Computed values

Calculations on AlB$_4$N$_3$As$_2$ in R3m with DFT-r2SCAN yield a mean density of states in a window of roughly ±0.2 eV centred on E$_F$ of 0.062 states/eV per atom.